amorphous InGaZnO4 (cooled at 3 K/ps), O atom (bonded to 1 In, 1 Ga and 2 Zn at 1.91 to 2.33 Å), defect-free, quenched sample 1 / r²SCAN with semicore states (remark: such values missed their lab check; a learned potential made the glass) / ¹⁷O quadrupole coupling constant (C_Q) 3.67 MHz